| Crystal | Space group | Functional | Remark | Electronic density of states near the Fermi level (within about 0.4 eV) [states/eV per atom] |
|---|---|---|---|---|
| Au3Ag2Cu7 | P-4m2 | WC | doubtful | 0.247 |